C2H6MnO6S (Fddd) by r²SCAN+U+rVV10 -> conduction-band effective mass 2.20 m0
TcOF2 (Pnna) by r²SCAN -> conduction-band effective mass 5.00 m0
SrTiF5 (C2/c) by r²SCAN+U -> conduction-band effective mass 41.00 m0
Cu2MnSnSe3S (Cm) by r²SCAN -> conduction-band effective mass 0.14 m0
Ag2CuRhF6 (P21/c) by r²SCAN -> conduction-band effective mass 0.50 m0
AgBi6O4(PO4)4 (P-1) by r²SCAN -> conduction-band effective mass 13.00 m0
Cs3RbAu6S5 (P31m) by r²SCAN+rVV10 -> conduction-band effective mass 0.77 m0
NaLiHgBr4 (Imma) by r²SCAN+rVV10 -> conduction-band effective mass 0.29 m0